Simulation summary

Ti_Al at the Σ5 (310)[001] STGB of CsCl-type IrAl (one solute atom per 0.85 nm²) was studied in RPBE (remark: not checked against measurements), where its minimum segregation energy over all sites, relative to a substitutional site in bulk IrAl (negative if bound) equals -0.52 eV.